Simulation summary

| Crystal | Symmetry | Case | Method | Result | observed |
|---|---|---|---|---|---|
| LiHg2Al2 | P4/nmm | - | DFT (PBEsol) | density ρ 7.300 g cm⁻³; average nearest-neighbour interatomic distance 2.721 Å; length of lattice vector a 4.158 Å; c-axis lattice parameter 12.16 Å; avg. 1NN shell distance (Hg site) 2.854 Å | - |
| trigonal ordered Hg₀.₅Zn₀.₅Te | P3m1 | - | PET-OMAD-S (machine-learned potential) | atomic volume 31.2 Å^3/atom | - |
| ScGe2SbTe5 | P3m1 | - | HSE06 hybrid DFT | calculated band gap 0.65 eV | - |
| fluorite-type CoSi₂ | Fm3̄m | under uniaxial strain of +3% in the [111] direction | DFT (PBE) | calculated band gap 0.00 eV | - |
| cubic Ta | Im3̄m | - | DFT-LDA | density of states within about 0.2 eV of the Fermi energy 1.286 states/eV per atom; Fermi-surface average of vF 6.286 10⁵ m/s | - |
| cubic ordered KTa₀.₅Nb₀.₅O₃ | Fm3̄m | - | r2SCAN meta-GGA | calculated band gap 2.22 eV | KTa0.5Nb0.5O3 (alloy): band gap 3.6 eV |
| tetragonal Pb₂TiSnO₆ (lead titanium tin oxide) | I4mm | - | MACE-MPA-0 (machine-learned potential) | GH 17.53 GPa; aggregate Young's modulus Y (VRH) 48.86 GPa; elastic stiffness coefficient c11 204.4 GPa; elastic stiffness coefficient c12 48.55 GPa; elastic stiffness coefficient c13 47.46 GPa; elastic stiffness coefficient c33 74.02 GPa | - |
| rhombohedral ordered AlP₀.₅Sb₀.₅ | R3m | P = 2 GPa | SevenNet-l3i5+D3(BJ) (machine-learned potential) | atomic volume 23.6 Å^3/atom | - |